rhombohedral LaAlO3 (space group R-3c), vacancy of O, in its lowest form at each charge by HSE06 (remark: rough, as the host's stress is far from linear; not checked against measurements) -> pressure coefficient of ε(+1/0) − E_V -4 meV/GPa, pressure dependence of the (+1/0) level depth below E_C, d(E_C − E_T)/dP -6 meV/GPa